Relaxed structures from a DFT study of the gas-phase abstraction Ga(C2H5)3 + NH2 → Ga(CH3CH)(C2H5)2 + NH3

They can include metastable forms and fragments. Learned potentials proposed many of the starting structures.

The products' complex (6 C, 1 Ga, 17 H and 1 N atoms, doublet), relaxed in ωB97X-D3(BJ):
25
pbc="F F F"
Ga -0.06 0.008 0.272
C 0.276 -1.766 1.056
H -0.501 -2.546 1.065
H 0.042 -1.246 -2.131
C 1.54 -2.175 1.754
H 1.358 -2.416 2.821
H 1.979 -3.095 1.318
H 2.315 -1.392 1.727
C -1.952 0.518 -0.089
H -1.981 1.37 -0.793
H -2.394 0.904 0.847
C -2.808 -0.637 -0.623
H -3.859 -0.351 -0.808
H -2.822 -1.486 0.08
H -2.42 -1.031 -1.58
C 1.278 1.439 0.644
H 2.302 1.038 0.53
H 1.198 1.723 1.708
C 1.099 2.684 -0.235
H 1.203 2.449 -1.31
H 0.096 3.125 -0.109
H 1.833 3.48 -0.017
N 0.511 -0.404 -1.814
H 0.255 0.36 -2.431
H 1.512 -0.552 -1.881

The reactants' complex (6 C, 1 Ga, 17 H and 1 N atoms, doublet), relaxed in ωB97X-D3(BJ):
25
pbc="F F F"
Ga 0.551 0.469 -0.768
C 0.74 -1.502 -0.822
H 0.031 -1.898 -1.57
H 1.744 -1.698 -1.241
C 0.587 -2.247 0.509
H -0.417 -2.11 0.944
H 0.742 -3.334 0.401
H 1.308 -1.89 1.261
C -1.759 0.46 0.335
H -1.845 1.547 0.234
H -1.372 0.093 1.293
C -2.618 -0.418 -0.508
H -3.662 -0.409 -0.137
H -2.278 -1.465 -0.491
H -2.638 -0.068 -1.551
C 1.321 1.712 0.568
H 0.633 2.568 0.682
H 2.24 2.135 0.125
C 1.637 1.095 1.935
H 0.74 0.659 2.407
H 2.376 0.281 1.849
H 2.048 1.832 2.645
N 0.034 1.241 -2.361
H 0.073 2.228 -2.553
H -0.214 0.719 -3.186
